Relaxed structures from a DFT study of the Ti adatom on Si/Ti-terminated C54 TiSi2(100)

They can include metastable forms and reference structures, such as a clean host or a free molecule. Learned potentials proposed many of the starting structures, and made any amorphous part.

A slab (Si128Ti65), relaxed in r2SCAN with the first 72 atoms held:
193
Lattice="5.2986 -17.7573 0 12.2616 11.8382 0 0 0 23" pbc="T T F"
Ti 5.403 -14.798 6.5
Si 9.397 -12.8 6.5
Si 7.54 -10.876 6.5
Ti 5.611 -8.879 6.5
Ti 11.534 -8.879 6.5
Si 3.682 -6.881 6.5
Si 9.605 -6.881 6.5
Si 15.527 -6.881 6.5
Si 1.825 -4.957 6.5
Si 7.747 -4.957 6.5
Si 13.67 -4.957 6.5
Ti 5.819 -2.96 6.5
Ti 11.742 -2.96 6.5
Si 3.89 -0.962 6.5
Si 9.813 -0.962 6.5
Si 15.736 -0.962 6.5
Si 2.033 0.962 6.5
Si 7.956 0.962 6.5
Si 13.878 0.962 6.5
Ti 6.027 2.96 6.5
Ti 11.95 2.96 6.5
Si 10.021 4.957 6.5
Si 8.164 6.881 6.5
Ti 12.158 8.879 6.5
Si 7.435 -13.836 7.695
Ti 5.507 -11.838 7.695
Si 3.578 -9.84 7.695
Si 9.501 -9.84 7.695
Si 7.643 -7.917 7.695
Si 13.566 -7.917 7.695
Ti 5.715 -5.919 7.695
Ti 11.637 -5.919 7.695
Si 3.786 -3.921 7.695
Si 9.709 -3.921 7.695
Si 15.631 -3.921 7.695
Si 1.929 -1.998 7.695
Si 7.851 -1.998 7.695
Si 13.774 -1.998 7.695
Ti 0 0 7.695
Ti 5.923 0 7.695
Ti 11.845 0 7.695
Si 3.994 1.998 7.695
Si 9.917 1.998 7.695
Si 8.06 3.921 7.695
Si 13.982 3.921 7.695
Ti 6.131 5.919 7.695
Ti 12.054 5.919 7.695
Si 10.125 7.917 7.695
Si 6.331 -15.759 8.889
Si 4.474 -13.836 8.889
Ti 8.468 -11.838 8.889
Si 6.539 -9.84 8.889
Si 12.462 -9.84 8.889
Si 4.682 -7.917 8.889
Si 10.605 -7.917 8.889
Ti 2.753 -5.919 8.889
Ti 8.676 -5.919 8.889
Ti 14.599 -5.919 8.889
Si 6.747 -3.921 8.889
Si 12.67 -3.921 8.889
Si 4.89 -1.998 8.889
Si 10.813 -1.998 8.889
Ti 2.961 0 8.889
Ti 8.884 0 8.889
Ti 14.807 0 8.889
Si 6.955 1.998 8.889
Si 12.878 1.998 8.889
Si 5.098 3.921 8.889
Si 11.021 3.921 8.889
Ti 9.092 5.919 8.889
Si 13.086 7.917 8.889
Si 11.229 9.84 8.889
Si 6.428 -12.813 10.068
Si 4.598 -10.864 10.065
Si 10.511 -10.859 10.074
Ti 8.575 -8.88 10.069
Ti 14.492 -8.873 10.071
Si 6.631 -6.902 10.057
Si 12.551 -6.896 10.063
Si 4.801 -4.942 10.063
Si 10.721 -4.936 10.057
Si 16.655 -4.931 10.067
Ti 2.86 -2.965 10.071
Ti 8.777 -2.959 10.069
Ti 14.704 -2.954 10.069
Si 0.914 -0.969 10.068
Si 6.841 -0.978 10.074
Si 12.754 -0.974 10.065
Si 4.986 0.951 10.07
Si 10.923 0.975 10.068
Ti 3.073 2.949 10.066
Ti 8.981 2.97 10.066
Ti 14.91 2.954 10.069
Si 12.959 4.932 10.067
Si 7.068 4.967 10.071
Si 11.139 6.889 10.068
Ti 6.027 2.959 11.175
Ti 5.422 -14.796 11.339
Si 9.446 -12.819 11.313
Si 7.554 -10.904 11.29
Ti 5.611 -8.879 11.319
Ti 11.534 -8.876 11.328
Si 3.673 -6.856 11.269
Si 9.614 -6.859 11.269
Si 15.534 -6.841 11.278
Si 1.819 -4.997 11.278
Si 7.737 -4.979 11.269
Si 13.679 -4.982 11.269
Ti 5.818 -2.961 11.327
Ti 11.741 -2.959 11.319
Si 3.914 -0.938 11.309
Si 9.798 -0.934 11.289
Si 15.742 -0.93 11.279
Si 2.079 0.939 11.296
Si 13.872 0.93 11.279
Si 7.906 0.981 11.313
Ti 11.93 2.958 11.339
Si 9.975 4.979 11.297
Si 8.139 6.857 11.309
Ti 12.158 8.879 11.32
Si 7.532 -13.83 12.424
Si 3.527 -9.837 12.444
Si 7.701 -7.931 12.435
Si 13.63 -7.928 12.448
Si 3.724 -3.911 12.449
Si 9.65 -3.907 12.434
Si 15.567 -3.886 12.434
Si 1.99 -2.029 12.435
Si 13.825 -2.002 12.444
Si 9.82 1.992 12.424
Si 14.047 3.886 12.434
Si 10.065 7.947 12.435
Ti 5.516 -11.845 12.517
Si 9.484 -9.816 12.493
Ti 5.711 -5.943 12.495
Ti 11.641 -5.896 12.495
Si 7.869 -2.022 12.492
Ti 0.017 0.018 12.531
Ti 11.836 0.006 12.517
Si 4.044 2.041 12.512
Si 8.008 3.879 12.512
Ti 12.037 5.9 12.531
Ti 5.942 0.036 12.592
Ti 6.112 5.883 12.592
Si 6.539 -15.769 13.711
Si 4.373 -13.768 13.74
Ti 8.472 -11.814 13.672
Si 6.662 -9.89 13.721
Si 4.563 -7.864 13.708
Si 10.473 -7.799 13.687
Ti 2.735 -5.936 13.678
Ti 8.675 -5.919 13.651
Ti 14.617 -5.903 13.678
Si 6.876 -4.039 13.686
Si 12.789 -3.975 13.708
Si 10.69 -1.947 13.723
Ti 2.897 -0.038 13.684
Ti 8.88 -0.024 13.671
Ti 14.807 0 13.682
Si 12.978 1.929 13.74
Si 10.812 3.93 13.711
Ti 9.156 5.957 13.684
Si 13.22 7.856 13.69
Si 11.096 9.901 13.69
Si 12.562 -9.988 13.802
Si 4.789 -1.852 13.798
Ti 6.027 2.959 13.947
Si 6.544 -13.204 14.609
Si 4.53 -10.498 14.628
Si 12.609 -7.254 14.595
Si 6.697 -7.241 14.62
Si 4.742 -4.589 14.598
Si 10.655 -4.595 14.618
Si 16.609 -4.506 14.59
Si 0.965 -1.394 14.619
Si 12.822 -1.34 14.629
Si 10.807 1.366 14.61
Si 13.004 4.505 14.59
Si 11.089 7.312 14.619
Si 10.462 -10.525 14.832
Ti 2.652 -8.889 14.832
Ti 14.483 -8.864 14.839
Ti 8.588 -8.843 14.835
Ti 2.87 -2.975 14.839
Ti 8.762 -2.995 14.834
Ti 14.7 -2.949 14.832
Si 6.889 -1.314 14.828
Ti 8.786 2.858 14.793
Ti 3.268 3.062 14.792
Si 4.755 0.958 14.952
Si 7.298 4.961 14.953
Si 10.29 -12.828 15.172
Si 7.062 0.989 15.172

A slab (Si128Ti65), relaxed in r2SCAN with the first 72 atoms held:
193
Lattice="5.2986 -17.7573 0 12.2616 11.8382 0 0 0 23" pbc="T T F"
Ti 5.403 -14.798 6.5
Si 9.397 -12.8 6.5
Si 7.54 -10.876 6.5
Ti 5.611 -8.879 6.5
Ti 11.534 -8.879 6.5
Si 3.682 -6.881 6.5
Si 9.605 -6.881 6.5
Si 15.527 -6.881 6.5
Si 1.825 -4.957 6.5
Si 7.747 -4.957 6.5
Si 13.67 -4.957 6.5
Ti 5.819 -2.96 6.5
Ti 11.742 -2.96 6.5
Si 3.89 -0.962 6.5
Si 9.813 -0.962 6.5
Si 15.736 -0.962 6.5
Si 2.033 0.962 6.5
Si 7.956 0.962 6.5
Si 13.878 0.962 6.5
Ti 6.027 2.96 6.5
Ti 11.95 2.96 6.5
Si 10.021 4.957 6.5
Si 8.164 6.881 6.5
Ti 12.158 8.879 6.5
Si 7.435 -13.836 7.695
Ti 5.507 -11.838 7.695
Si 3.578 -9.84 7.695
Si 9.501 -9.84 7.695
Si 7.643 -7.917 7.695
Si 13.566 -7.917 7.695
Ti 5.715 -5.919 7.695
Ti 11.637 -5.919 7.695
Si 3.786 -3.921 7.695
Si 9.709 -3.921 7.695
Si 15.631 -3.921 7.695
Si 1.929 -1.998 7.695
Si 7.851 -1.998 7.695
Si 13.774 -1.998 7.695
Ti 0 0 7.695
Ti 5.923 0 7.695
Ti 11.845 0 7.695
Si 3.994 1.998 7.695
Si 9.917 1.998 7.695
Si 8.06 3.921 7.695
Si 13.982 3.921 7.695
Ti 6.131 5.919 7.695
Ti 12.054 5.919 7.695
Si 10.125 7.917 7.695
Si 6.331 -15.759 8.889
Si 4.474 -13.836 8.889
Ti 8.468 -11.838 8.889
Si 6.539 -9.84 8.889
Si 12.462 -9.84 8.889
Si 4.682 -7.917 8.889
Si 10.605 -7.917 8.889
Ti 2.753 -5.919 8.889
Ti 8.676 -5.919 8.889
Ti 14.599 -5.919 8.889
Si 6.747 -3.921 8.889
Si 12.67 -3.921 8.889
Si 4.89 -1.998 8.889
Si 10.813 -1.998 8.889
Ti 2.961 0 8.889
Ti 8.884 0 8.889
Ti 14.807 0 8.889
Si 6.955 1.998 8.889
Si 12.878 1.998 8.889
Si 5.098 3.921 8.889
Si 11.021 3.921 8.889
Ti 9.092 5.919 8.889
Si 13.086 7.917 8.889
Si 11.229 9.84 8.889
Si 6.42 -12.801 10.04
Si 4.588 -10.871 10.047
Ti 8.364 -14.784 10.054
Si 10.508 -10.852 10.068
Ti 2.657 -8.895 10.063
Ti 8.567 -8.867 10.067
Si 6.626 -6.885 10.055
Si 12.549 -6.897 10.073
Si 16.648 -4.954 10.067
Si 4.795 -4.928 10.06
Si 10.723 -4.943 10.07
Ti 2.857 -2.96 10.09
Ti 14.709 -2.976 10.073
Ti 8.78 -2.95 10.073
Si 0.915 -0.998 10.073
Si 6.833 -0.972 10.074
Si 12.764 -0.978 10.07
Si 5.008 0.973 10.069
Si 10.935 0.99 10.061
Ti 8.989 2.961 10.074
Si 7.043 4.928 10.06
Si 12.974 4.941 10.073
Si 11.147 6.894 10.073
Ti 9.198 8.872 10.082
Ti 5.374 -14.772 11.275
Si 9.396 -12.767 11.264
Si 7.523 -10.882 11.271
Ti 5.613 -8.887 11.282
Ti 11.517 -8.882 11.345
Si 3.7 -6.876 11.27
Si 9.589 -6.857 11.281
Si 15.548 -6.86 11.311
Si 1.851 -4.98 11.293
Si 7.747 -4.974 11.284
Si 13.671 -4.986 11.284
Ti 5.811 -2.957 11.341
Ti 11.744 -2.958 11.33
Si 3.864 -0.937 11.312
Si 9.833 -0.914 11.28
Si 15.73 -0.944 11.273
Si 2.017 0.949 11.254
Si 7.953 0.936 11.278
Si 13.892 0.936 11.278
Ti 6.029 2.96 11.334
Ti 11.953 2.955 11.337
Si 10.034 4.982 11.278
Si 8.137 6.828 11.278
Ti 12.173 8.872 11.362
Si 7.434 -13.775 12.402
Ti 5.518 -11.868 12.442
Si 9.389 -9.804 12.433
Si 13.643 -7.946 12.439
Ti 5.7 -5.882 12.448
Si 9.643 -3.906 12.445
Si 7.97 -2.009 12.41
Si 13.852 -2.032 12.439
Si 3.889 2.056 12.391
Si 14.106 3.85 12.41
Si 9.988 7.919 12.401
Ti 11.39 -11.806 12.536
Si 3.607 -9.887 12.462
Si 7.606 -7.876 12.472
Ti 11.625 -5.923 12.527
Si 3.809 -3.946 12.537
Si 15.65 -3.947 12.517
Ti 0.043 -0.057 12.535
Ti 5.906 0.047 12.524
Ti 11.868 -0.009 12.539
Si 9.866 2.009 12.455
Si 8.109 3.92 12.453
Ti 12.092 5.864 12.526
Si 1.939 -2.018 12.575
Si 6.345 -15.683 13.441
Si 4.397 -13.726 13.713
Ti 8.41 -11.814 13.679
Si 6.499 -9.886 13.661
Si 4.72 -7.852 13.678
Si 10.407 -7.867 13.716
Ti 2.781 -5.986 13.661
Ti 8.684 -5.913 13.665
Ti 14.53 -5.928 13.671
Si 12.792 -3.954 13.707
Si 4.677 -1.874 13.662
Si 10.699 -1.935 13.745
Ti 8.865 0.01 13.688
Ti 14.789 -0.005 13.661
Ti 2.92 0.077 13.669
Si 7.053 1.98 13.716
Si 10.93 3.943 13.729
Si 4.955 4.015 13.712
Ti 9.124 5.907 13.691
Si 13.325 7.779 13.692
Si 12.556 -9.96 13.823
Si 13.025 1.92 13.754
Si 6.751 -4.127 13.94
Si 11.175 10.139 14.086
Si 6.856 -1.462 14.488
Si 11.132 7.423 14.454
Si 10.316 -10.373 14.635
Si 12.571 -7.338 14.577
Si 10.654 -4.561 14.62
Si 12.885 -1.427 14.641
Si 4.844 1.516 14.587
Si 13.147 4.382 14.59
Si 7.125 4.628 14.642
Si 10.847 1.331 14.651
Ti 8.209 -14.668 14.788
Ti 2.854 -9.041 14.801
Ti 14.495 -8.869 14.819
Ti 8.374 -8.76 14.811
Ti 8.758 -2.982 14.82
Ti 14.796 -3.038 14.829
Ti 8.979 2.973 14.836
Si 4.717 -11.041 14.873
Si 6.546 -6.737 14.876
Si 16.506 -5.042 14.877
Ti 2.933 -3.049 14.877
Si 1.069 -1.195 14.944
Si 6.277 -12.89 14.996
Si 4.8 -5.023 14.951
Ti 6.512 -16.532 15.695

A slab (Si128Ti65), relaxed in r2SCAN with the first 72 atoms held:
193
Lattice="5.2986 -17.7573 0 12.2616 11.8382 0 0 0 23" pbc="T T F"
Ti 5.403 -14.798 6.5
Si 9.397 -12.8 6.5
Si 7.54 -10.876 6.5
Ti 5.611 -8.879 6.5
Ti 11.534 -8.879 6.5
Si 3.682 -6.881 6.5
Si 9.605 -6.881 6.5
Si 15.527 -6.881 6.5
Si 1.825 -4.957 6.5
Si 7.747 -4.957 6.5
Si 13.67 -4.957 6.5
Ti 5.819 -2.96 6.5
Ti 11.742 -2.96 6.5
Si 3.89 -0.962 6.5
Si 9.813 -0.962 6.5
Si 15.736 -0.962 6.5
Si 2.033 0.962 6.5
Si 7.956 0.962 6.5
Si 13.878 0.962 6.5
Ti 6.027 2.96 6.5
Ti 11.95 2.96 6.5
Si 10.021 4.957 6.5
Si 8.164 6.881 6.5
Ti 12.158 8.879 6.5
Si 7.435 -13.836 7.695
Ti 5.507 -11.838 7.695
Si 3.578 -9.84 7.695
Si 9.501 -9.84 7.695
Si 7.643 -7.917 7.695
Si 13.566 -7.917 7.695
Ti 5.715 -5.919 7.695
Ti 11.637 -5.919 7.695
Si 3.786 -3.921 7.695
Si 9.709 -3.921 7.695
Si 15.631 -3.921 7.695
Si 1.929 -1.998 7.695
Si 7.851 -1.998 7.695
Si 13.774 -1.998 7.695
Ti 0 0 7.695
Ti 5.923 0 7.695
Ti 11.845 0 7.695
Si 3.994 1.998 7.695
Si 9.917 1.998 7.695
Si 8.06 3.921 7.695
Si 13.982 3.921 7.695
Ti 6.131 5.919 7.695
Ti 12.054 5.919 7.695
Si 10.125 7.917 7.695
Si 6.331 -15.759 8.889
Si 4.474 -13.836 8.889
Ti 8.468 -11.838 8.889
Si 6.539 -9.84 8.889
Si 12.462 -9.84 8.889
Si 4.682 -7.917 8.889
Si 10.605 -7.917 8.889
Ti 2.753 -5.919 8.889
Ti 8.676 -5.919 8.889
Ti 14.599 -5.919 8.889
Si 6.747 -3.921 8.889
Si 12.67 -3.921 8.889
Si 4.89 -1.998 8.889
Si 10.813 -1.998 8.889
Ti 2.961 0 8.889
Ti 8.884 0 8.889
Ti 14.807 0 8.889
Si 6.955 1.998 8.889
Si 12.878 1.998 8.889
Si 5.098 3.921 8.889
Si 11.021 3.921 8.889
Ti 9.092 5.919 8.889
Si 13.086 7.917 8.889
Si 11.229 9.84 8.889
Si 6.421 -12.787 10.037
Si 4.591 -10.871 10.041
Si 16.64 -4.937 10.042
Si 0.901 -0.997 10.05
Ti 8.37 -14.768 10.059
Si 10.515 -10.851 10.079
Ti 2.658 -8.894 10.075
Ti 8.577 -8.882 10.077
Si 6.628 -6.897 10.066
Si 12.548 -6.9 10.063
Si 4.796 -4.916 10.061
Si 10.721 -4.939 10.059
Ti 8.778 -2.953 10.073
Ti 14.704 -2.976 10.056
Ti 2.842 -2.939 10.092
Si 6.835 -0.975 10.071
Si 12.761 -0.982 10.063
Si 5.011 0.975 10.07
Si 10.936 0.985 10.068
Ti 8.986 2.959 10.083
Si 7.046 4.931 10.081
Si 12.976 4.925 10.064
Si 11.152 6.879 10.071
Ti 9.206 8.865 10.069
Ti 5.38 -14.766 11.241
Si 13.648 -4.989 11.242
Si 1.995 0.923 11.207
Si 9.448 -12.77 11.314
Si 7.524 -10.885 11.284
Ti 5.608 -8.9 11.298
Ti 11.505 -8.856 11.33
Si 3.714 -6.862 11.262
Si 9.573 -6.85 11.29
Si 15.538 -6.831 11.278
Si 1.828 -4.983 11.278
Si 7.728 -4.975 11.277
Ti 11.734 -2.96 11.322
Ti 5.801 -2.945 11.346
Si 15.745 -0.95 11.26
Si 3.858 -0.912 11.3
Si 9.835 -0.93 11.28
Si 7.965 0.933 11.291
Si 13.885 0.92 11.28
Si 10.04 4.965 11.292
Si 8.14 6.856 11.311
Ti 12.168 8.889 11.344
Ti 6.044 2.949 11.358
Ti 11.974 2.951 11.35
Si 3.815 2.031 12.333
Si 7.45 -13.706 12.357
Si 3.588 -9.929 12.442
Si 13.743 -7.996 12.374
Si 15.59 -3.972 12.423
Si 9.637 -3.893 12.444
Si 7.913 -2.005 12.438
Si 13.87 -2.045 12.392
Si 14.119 3.861 12.42
Si 10.043 7.878 12.398
Ti 5.498 -11.884 12.463
Si 9.48 -9.859 12.506
Si 7.667 -7.944 12.451
Ti 5.684 -5.852 12.541
Ti 11.605 -5.913 12.505
Si 3.685 -3.854 12.457
Si 1.899 -1.913 12.535
Ti 5.912 0.017 12.505
Ti 11.873 -0.028 12.543
Si 9.878 2.018 12.451
Si 8.068 3.922 12.539
Ti 12.112 5.847 12.536
Ti 6.16 5.942 12.548
Ti 17.536 -5.875 12.559
Si 6.542 -15.666 13.288
Si 4.606 -7.877 13.585
Ti 14.458 -5.951 13.636
Si 13.292 7.81 13.636
Si 4.504 -13.901 13.746
Ti 8.293 -11.8 13.746
Si 6.404 -9.814 13.741
Si 10.332 -7.848 13.689
Ti 2.795 -5.943 13.676
Ti 8.634 -5.89 13.659
Si 12.771 -3.962 13.673
Si 10.738 -1.974 13.744
Si 4.704 -1.847 13.743
Ti 14.848 -0.077 13.663
Ti 8.932 -0.021 13.673
Ti 2.928 0.107 13.727
Si 7.171 1.888 13.708
Ti 9.173 5.897 13.698
Si 6.833 -3.95 13.78
Si 13.079 1.87 13.758
Si 10.967 3.942 13.79
Si 11.201 10.03 13.906
Si 5.005 4.436 14.226
Si 12.521 -7.583 14.358
Si 4.955 1.716 14.403
Si 11.156 7.358 14.501
Si 6.676 -7.196 14.619
Si 10.621 -4.589 14.611
Si 12.958 -1.551 14.609
Si 6.907 -1.325 14.588
Si 10.881 1.353 14.629
Si 13.206 4.334 14.623
Si 12.568 -10.545 14.711
Si 4.64 -4.404 14.651
Ti 8.261 -14.606 14.768
Si 10.292 -10.681 14.777
Ti 2.903 -9.13 14.818
Ti 8.467 -8.914 14.833
Ti 14.887 -3.221 14.778
Ti 8.779 -2.945 14.844
Ti 9.187 8.822 14.761
Ti 2.714 -2.789 14.867
Ti 8.998 2.964 14.863
Si 7.211 4.777 14.915
Si 4.774 -11.187 14.952
Si 0.882 -0.745 15.047
Si 6.299 -13.044 15.158
Si 16.311 -5.456 15.151
Ti 5.912 -15.776 15.564

A slab (Si128Ti65), relaxed in r2SCAN with the first 72 atoms held:
193
Lattice="5.2986 -17.7573 0 12.2616 11.8382 0 0 0 23" pbc="T T F"
Ti 5.403 -14.798 6.5
Si 9.397 -12.8 6.5
Si 7.54 -10.876 6.5
Ti 5.611 -8.879 6.5
Ti 11.534 -8.879 6.5
Si 3.682 -6.881 6.5
Si 9.605 -6.881 6.5
Si 15.527 -6.881 6.5
Si 1.825 -4.957 6.5
Si 7.747 -4.957 6.5
Si 13.67 -4.957 6.5
Ti 5.819 -2.96 6.5
Ti 11.742 -2.96 6.5
Si 3.89 -0.962 6.5
Si 9.813 -0.962 6.5
Si 15.736 -0.962 6.5
Si 2.033 0.962 6.5
Si 7.956 0.962 6.5
Si 13.878 0.962 6.5
Ti 6.027 2.96 6.5
Ti 11.95 2.96 6.5
Si 10.021 4.957 6.5
Si 8.164 6.881 6.5
Ti 12.158 8.879 6.5
Si 7.435 -13.836 7.695
Ti 5.507 -11.838 7.695
Si 3.578 -9.84 7.695
Si 9.501 -9.84 7.695
Si 7.643 -7.917 7.695
Si 13.566 -7.917 7.695
Ti 5.715 -5.919 7.695
Ti 11.637 -5.919 7.695
Si 3.786 -3.921 7.695
Si 9.709 -3.921 7.695
Si 15.631 -3.921 7.695
Si 1.929 -1.998 7.695
Si 7.851 -1.998 7.695
Si 13.774 -1.998 7.695
Ti 0 0 7.695
Ti 5.923 0 7.695
Ti 11.845 0 7.695
Si 3.994 1.998 7.695
Si 9.917 1.998 7.695
Si 8.06 3.921 7.695
Si 13.982 3.921 7.695
Ti 6.131 5.919 7.695
Ti 12.054 5.919 7.695
Si 10.125 7.917 7.695
Si 6.331 -15.759 8.889
Si 4.474 -13.836 8.889
Ti 8.468 -11.838 8.889
Si 6.539 -9.84 8.889
Si 12.462 -9.84 8.889
Si 4.682 -7.917 8.889
Si 10.605 -7.917 8.889
Ti 2.753 -5.919 8.889
Ti 8.676 -5.919 8.889
Ti 14.599 -5.919 8.889
Si 6.747 -3.921 8.889
Si 12.67 -3.921 8.889
Si 4.89 -1.998 8.889
Si 10.813 -1.998 8.889
Ti 2.961 0 8.889
Ti 8.884 0 8.889
Ti 14.807 0 8.889
Si 6.955 1.998 8.889
Si 12.878 1.998 8.889
Si 5.098 3.921 8.889
Si 11.021 3.921 8.889
Ti 9.092 5.919 8.889
Si 13.086 7.917 8.889
Si 11.229 9.84 8.889
Si 4.589 -10.865 10.04
Si 16.646 -4.945 10.049
Ti 8.356 -14.774 10.076
Si 6.426 -12.802 10.052
Si 10.511 -10.861 10.09
Ti 2.656 -8.893 10.066
Ti 8.574 -8.866 10.071
Si 6.626 -6.883 10.051
Si 12.548 -6.886 10.071
Si 4.793 -4.925 10.056
Si 10.719 -4.939 10.068
Ti 2.855 -2.962 10.084
Ti 14.712 -2.977 10.066
Ti 8.78 -2.947 10.07
Si 0.922 -1.011 10.05
Si 6.834 -0.973 10.066
Si 12.763 -0.98 10.07
Si 5.005 0.977 10.07
Si 10.934 0.99 10.062
Ti 8.982 2.963 10.081
Si 7.038 4.923 10.077
Si 12.978 4.937 10.071
Si 11.153 6.875 10.071
Ti 9.197 8.864 10.075
Si 2.008 0.924 11.246
Ti 5.392 -14.792 11.283
Si 9.391 -12.777 11.337
Si 7.525 -10.873 11.267
Ti 5.603 -8.88 11.273
Ti 11.514 -8.853 11.336
Si 3.699 -6.874 11.269
Si 9.585 -6.856 11.285
Si 15.544 -6.85 11.274
Si 1.857 -4.978 11.29
Si 7.741 -4.971 11.277
Si 13.677 -4.977 11.282
Ti 5.813 -2.956 11.328
Ti 11.747 -2.963 11.334
Si 3.872 -0.946 11.282
Si 9.838 -0.922 11.277
Si 15.746 -0.945 11.259
Si 7.959 0.939 11.282
Si 13.893 0.93 11.286
Ti 11.963 2.953 11.343
Si 10.031 4.974 11.292
Si 8.107 6.843 11.309
Ti 6.033 2.954 11.364
Ti 12.178 8.873 11.353
Ti 5.508 -11.848 12.449
Si 13.725 -7.943 12.39
Ti 5.688 -5.858 12.442
Si 9.633 -3.9 12.435
Si 7.949 -2.006 12.415
Si 13.875 -2.036 12.405
Si 3.809 2.05 12.352
Si 9.871 2.015 12.447
Si 14.111 3.852 12.423
Si 9.987 7.886 12.37
Si 7.398 -13.808 12.469
Si 3.603 -9.884 12.469
Si 9.44 -9.816 12.457
Si 7.591 -7.862 12.462
Ti 11.618 -5.902 12.517
Si 15.667 -3.964 12.476
Si 3.797 -3.921 12.531
Si 1.939 -1.985 12.547
Ti 0.022 -0.062 12.47
Ti 5.902 0.041 12.498
Ti 11.871 -0.019 12.544
Si 8.057 3.929 12.54
Ti 12.11 5.852 12.523
Ti 11.407 -11.808 12.583
Si 6.489 -9.851 13.629
Si 6.297 -15.86 13.698
Si 4.503 -13.773 13.741
Ti 8.374 -11.802 13.683
Si 4.734 -7.856 13.663
Si 10.357 -7.866 13.717
Ti 2.804 -5.975 13.67
Ti 8.662 -5.902 13.655
Ti 14.565 -5.915 13.678
Si 12.824 -3.969 13.719
Si 10.719 -1.958 13.747
Si 4.715 -1.876 13.662
Ti 8.92 -0.013 13.676
Ti 14.821 -0.046 13.654
Ti 2.976 0.068 13.669
Si 7.148 1.895 13.71
Si 10.945 3.943 13.749
Ti 9.157 5.905 13.697
Si 13.35 7.797 13.656
Si 13.056 1.902 13.754
Si 6.764 -4.058 13.866
Si 4.971 4.282 14.118
Si 11.187 10.113 14.054
Si 12.562 -7.492 14.403
Si 4.911 1.714 14.435
Si 11.164 7.433 14.404
Si 6.885 -1.382 14.512
Si 10.642 -4.55 14.591
Si 12.93 -1.511 14.613
Si 10.867 1.36 14.636
Si 13.159 4.4 14.601
Si 10.257 -10.43 14.718
Ti 9.165 8.81 14.748
Ti 8.144 -14.649 14.818
Si 4.687 -10.951 14.844
Si 12.549 -10.574 14.802
Ti 2.853 -9.014 14.808
Ti 8.338 -8.74 14.815
Ti 14.9 -3.095 14.828
Ti 8.755 -2.969 14.822
Si 6.503 -6.653 14.879
Si 16.659 -5.131 14.921
Si 4.806 -4.885 14.938
Ti 2.895 -2.961 14.863
Si 0.994 -0.982 14.907
Ti 8.983 2.977 14.855
Si 7.171 4.758 14.899
Si 6.335 -12.715 15.015
Ti 5.408 -14.891 15.897
